First-principles data

Task: estimate the RPBE//rev-vdW-DF2 result for Al(N(CH3)2)Cp adsorbed on Al/Co-terminated CoAl(110) (remark: the same calculation in rev-vdW-DF2 missed its lab check).
Answer: E_f (vs. Al(s), CH4(g), NH3(g), H2(g)) 7.37 eV

Task: estimate the r2SCAN on r2SCAN+rVV10 geometries result for a surface Al atom (bonded to 6 Al, and to C of the adsorbate; 0.7 Å above the adsorbate-free surface's top heavy atom) beside reacted GaMe3 (split into C2H6Ga (on Al) and CH3 (on Al)) on pristine aluminum (111) substrate (coverage = 0.91/nm2) (remark: other products may be lower).
Answer: Bader charge on Al in the ground state 1.01 e and q_Bader(Al) with the core hole (hole charge included) -0.24 e

Q: What does LAK on r2SCAN geometries give for an O atom (bonded to 1 In, 1 Ga and 1 Zn; 2.70 Å from the defect) at an O vacancy holding one H (charge +1; as H on metal; the missing O was bonded to 1 In and 2 Ga; nearest metals In at 2.0 Å, Ga at 2.7 Å, Ga at 2.9 Å, Zn at 3.2 Å and Zn at 3.3 Å) in low-density amorphous InGaZnO4 (4.75 g/cm³) (remark: such values missed their lab check; a learned potential made the glass; includes a lasting rearrangement of the glass)?
A: The ¹⁷O C_Q is 5.05 MHz.

Task: estimate the DFT (r2SCAN) result for a Si dangling bond (backed by three N) near the interface of Si3N4 on the polar faces of Al0.25Ga0.75N (1.0 Å into the amorphous Si3N4 from interface 2, the N face, (000-1), of Al0.25Ga0.75N against Si3N4, total charge 0, reaction: among the atoms of Si• + HCl, a step that breaks N-Si and Si-H and forms N-H and Si-Cl) (remark: one path at one site in one model; a more direct path may be much lower; only H's modes are counted; not checked against measurements).
Answer: ZPE correction to Ea,fwd with ordinary hydrogen (protium) -0.066 eV, ZPE correction to Ea,fwd with D in place of H -0.046 eV, ΔZPE of the reverse barrier with hydrogen -0.135 eV, zero-point contribution to the barrier of the back reaction with deuterium -0.096 eV, ΔE_ZPE (reaction, H) 0.070 eV and ZPE correction to ΔE_rxn with D in place of H 0.049 eV

Q: What does LAK on r2SCAN geometries give for an O atom (bonded to 2 In and 2 Ga; 3.40 Å from the defect) at an O vacancy holding one H (charge -1; as H on metal; the missing O was bonded to 1 In and 3 Ga; nearest metals In at 2.0 Å, Ga at 2.1 Å, Ga at 2.2 Å, Ga at 2.4 Å and Ga at 3.2 Å) in amorphous In-Ga-O with In:Ga = 1:2 (remark: such values missed their lab check; a learned potential made the glass; metals trap two of the electrons, and in HSE06 such forms are almost never as stable as charge +1)?
A: The ¹⁷O C_Q is 3.85 MHz.

Q: What does PBE0-D3(BJ)//ωB97X-D3(BJ) give for the gas-phase dissociative electron attachment e⁻ + Si(NEt2)2 → Si(NEt2) + NEt2⁻ (remark: not checked against measurements)?
A: The thermochemical reaction threshold ΔE(0 K) is 2.72 eV.

Task: estimate the harmonic transition-state theory on r2SCAN+rVV10//rev-vdW-DF2 result for the reaction CH2NC(CH3)NC* + O* → CHNC(CH3)NC* + OH* on Ni(111) (remark: the same calculation in rev-vdW-DF2 missed its lab check on barriers).
Answer: log10 of the forward rate coefficient in s⁻¹ per surface site at 200 °C, for unit coverages of the reactants 3.8, log10 of the forward rate coefficient in s⁻¹ per surface site at 300 °C, for unit coverages of the reactants 5.4, log10 of the forward rate coefficient in s⁻¹ per surface site at 400 °C, for unit coverages of the reactants 6.6 and log₁₀(k_−1/s⁻¹), reverse step, per site with θ = 1 for each reacting adsorbate, T = 300 °C 3.3

Task: estimate the scalar-relativistic LDA result for an isolated neutral Mg–Al atom pair (most stable electronic state found, E = 0 for the dissociated atoms) (remark: not checked against measurements).
Answer: pair potential V(r) at r = 0.1 Å 11585.7 eV, pair potential V(r) at r = 0.125 Å 8133.5 eV, pair potential V(r) at r = 0.15 Å 6007.3 eV, pair potential V(r) at r = 0.2 Å 3569.3 eV, pair potential V(r) at r = 0.25 Å 2255.2 eV and pair potential V(r) at r = 0.3 Å 1493.3 eV

Task: estimate the r2SCAN ΔSCF on r2SCAN+rVV10 geometries result for a surface Si atom (bonded to 3 Si, and to Cl of the adsorbate; 0.4 Å below the adsorbate-free surface's top heavy atom; one of 2 alike) beside reacted TaCl5 (split into Cl4Ta (on Si) and Cl (on Si)) on bare Si(100), with buckled dimers (p(2×2)) (coverage 0.85 per nm²) (remark: its lab check passed, but had no case like this; other products may be lower).
Answer: Si 2p3/2 binding energy (referenced to the vacuum level of the adsorbate-free surface, calibrated to one measured line) 105.11 eV, Si 2p3/2 relative binding energy (substrate line set to zero) 0.87 eV, initial-state contribution to the Si 2p3/2 core-level shift relative to the substrate peak 0.73 eV and relaxation contribution to the Si 2p3/2 chemical shift with respect to the substrate peak 0.14 eV

Q: What does rev-vdW-DF2 give for the surface step Mo(CO)(ads) → Mo(ads) + CO(ads) on Mo5Si3(110) with Si termination (remark: this method missed its lab check)?
A: The ETS − EIS, with the adsorbed reactant as initial state is 1.43 eV.

Q: What does r2SCAN+rVV10 give for a single Pt adatom on graphene (remark: this method missed its lab check on metal adatoms)?
A: The adatom adsorption energy E_ads (gas-phase atom as zero, negative if bound) is -1.741 eV.

Q: What does PBE0-D3(BJ)//ωB97X-D3(BJ) give for Cl⁻ formation from gaseous SiCl2(NH3) by electron-induced ion-pair dissociation, leaving SiCl(NH3)⁺ (remark: not checked against measurements)?
A: The thermochemical reaction threshold ΔE(0 K) is 7.15 eV.

Q: What does LDA on r2SCAN+rVV10 geometries give for wurtzite GaN with a pair of Sc atoms on Ga sites at the 180° domain wall on (21-30) (an IDB* broken by a kink at every 2.5 cells, which steps forward by shifting these kinks along, carrying one defect of charge 0 on every 87 Å² of wall, placed at (0.333, 0.667, 0) and (-0.667, -0.333, 0) in the cell of the non-polar parent) (remark: not checked against measurements)?
A: The overall migration barrier of the domain wall past the defect in the easier direction is 1.281 eV, the highest overall energy barrier for domain-wall motion past the defect in the harder direction is 1.281 eV and the Eb of the pristine domain wall (same wall area) is 1.146 eV.

Q: What does r2SCAN+rVV10 give for the reaction Si-N + HF → Si-F + H-N of one molecule with one Si-N bond in Si28B24N54C8H10 model of amorphous SiBCN with 8 at.% hydrogen (at one 1.86 Å bond picked for a low transition state, with the attacked Si bonded to 3 N and 1 C, and the leaving N to 3 Si at angles of 107° and 119° to the bond, in the product) (remark: the glass is a bond-switching model; the attacked bond doesn't fully break)?
A: The Si–N distance (attacked atom to leaving atom) is 2.17 Å, the distance between the attacked Si and the F of the molecule is 1.67 Å, the interatomic distance between the reacting molecule's F and the migrating H is 2.48 Å and the distance of the transferred hydrogen atom from the leaving nitrogen atom is 1.02 Å.

Q: What does ωB97X-D3(BJ) give for Ga(CH3)3 + SiCl2 → Ga(SiCl2CH3)(CH3)2 (insertion, gas phase)?
A: The Hirshfeld charge on Ga in the product is 0.43 e and the Hirshfeld charge on Si in the product is 0.22 e.

Q: What does r2SCAN+rVV10 give for one H2 molecule in normal-density SiO2 continuous random network generated by bond switching (at the transition state in the bottleneck of one simulation cell, within a ring of 7 Si and 7 O, centered 2.39 Å from the nearest atom of the unperturbed glass, shortest contact H···O 2.39 Å) (remark: the glass is a bond-switching model)?
A: The harmonic wavenumber ν̃ of the highest-frequency guest mode in a rigid glass matrix is 4460 1/cm, the harmonic vibrational frequency of the guest's 2nd highest mode with the glass atoms frozen is 580 1/cm, the 3rd highest harmonic frequency of the guest (host atoms fixed) is 440 1/cm, the 4th largest harmonic wavenumber of the guest species with the host immobilized is 250 1/cm and the 5th largest harmonic wavenumber of the guest species with the host immobilized is 170 1/cm.

Task: estimate the r2SCAN+rVV10 result for Si2H6/hydroxylated m-HfO2(-111), OH density 2.3 nm⁻² terminal and 2.3 nm⁻² bridging (molecularly adsorbed at 0.76 per nm²).
Answer: E_def,surf 0.74 eV, adsorbate deformation energy 2.03 eV, adsorbate-surface interaction energy E_int at the adsorbed geometry -3.52 eV and nonlocal dispersion component of E_ads -0.39 eV

Task: estimate the hybrid DFT (HSE06) result for interstitial Pt inside the layer in free-standing monolayer 2H-MoS2 (remark: the same atoms are lower as another defect; such sites, shapes and spins missed their lab check).
Answer: overall spin moment when the charge is 0 2 Bohr magnetons, nearest-neighbour Pt–S distance in charge state 0 2.28 Å, net Bader charge of Pt in the 0 charge state -0.11 e, overall spin moment when the charge is -1 1 Bohr magnetons, nearest-neighbour Pt–S distance in charge state -1 2.26 Å and net Bader charge of Pt in the -1 charge state -0.01 e

Q: What does HSE06 ΔSCF on r2SCAN geometries give for an In atom (neighbours O at 2.12, 2.14, 2.15, 2.19 and 2.56 Å; H at 1.82 Å; nearest metal In at 3.13 Å; 1.82 Å from the defect) at interstitial H (charge -1; as H on metal; nearest metals In at 1.8 Å, In at 1.9 Å, Ga at 3.1 Å, In at 3.2 Å and In at 3.4 Å) in amorphous In-Ga-O with In:Ga = 3:1 (remark: not checked against measurements; a learned potential made the glass; usually not the lowest form at this charge; includes a lasting rearrangement of the glass; without the cell's charged background, about 0.2 eV higher per unit of positive charge)?
A: The In 3d chemical shift in binding energy, referenced to the average of all In sites in the defect-free film is -0.14 eV.

Q: What does HSE06 + Boltzmann transport with a constant mean free path give for NiAs-type PtBi in P63/mmc (r2SCAN structure) (remark: the same calculation in r2SCAN missed its lab check)?
A: The apparent carrier density 1/(e·abs(⟨RH⟩)) at 295 K is 4.89 ×10²² cm⁻³ and the Hall-effect mobility at 295 K per nm of carrier mean free path is 1.29 cm² V⁻¹ s⁻¹.

Q: What does LAK on r2SCAN geometries give for a Zn atom (bonded to 4 O; 3.87 Å from the defect) at an O vacancy holding one H (charge -1; as H on metal; the missing O was bonded to 2 In and 2 Zn; nearest metals Zn at 1.6 Å, In at 1.9 Å, Zn at 2.3 Å, In at 2.8 Å and Zn at 3.5 Å) in amorphous InGaZnO_x (In/Ga/Zn molar ratio 1/1/2) (remark: such values missed their lab check; a learned potential made the glass; metals trap two of the electrons, and in HSE06 such forms are almost never as stable as charge +1)?
A: The ⁶⁷Zn quadrupole coupling constant (C_Q) is 21.5 MHz.

Task: estimate the LAK result for Pt5AgSi in P4/mmm, No. 123 (remark: not checked against measurements).
Answer: ballistic conductance per unit area across the (001) plane 0.879 ×10¹⁵ S/m², ballistic conductance per unit area across the (100) plane 0.851 ×10¹⁵ S/m², ballistic conductance per unit area across the (110) plane 0.844 ×10¹⁵ S/m², ballistic conductance per unit area across the (101) plane 0.896 ×10¹⁵ S/m², ballistic conductance per unit area across the (111) plane 0.852 ×10¹⁵ S/m² and ⟨G/A⟩ in the ballistic limit, averaged over all plane normals 0.882 ×10¹⁵ S/m²

Q: What does PBEsol on rescaled r2SCAN geometries give for a free-standing (10-10) nanofilm (thickness 0.84 nm) of molybdenum phosphide in P-6m2, No. 187 (6 atomic layers thick, different top and bottom surfaces, ordered adsorption of F (9.7 atoms/nm²) on the P-terminated top only, conduction along [1-210] at 300 K) (remark: not checked against measurements)?
A: The conductance per unit width in the ballistic limit is 7.71 G₀/nm, the G_ballistic/A is 0.716 ×10¹⁵ S/m², the conductance per unit cross section relative to bulk in the ballistic limit is 1.14, the CRTA conductivity divided by the bulk value at identical τ is 0.723 and the ballistic conductance normalised by that of the bare film for the same transport direction is 0.970.

Q: What does B3LYP-D4/C-PCM with no outer waters give for [Ta(OH)4(H2O)2]⁺ in aqueous solution (distorted octahedral coordination, spin singlet)?
A: The shortest Ta–O(hydroxo) bond distance is 1.904 Å, the length of the longest tantalum–hydroxide bond is 1.923 Å, the shortest Ta–OH2 bond length is 2.245 Å and the d_max(Ta–OH2) is 2.259 Å.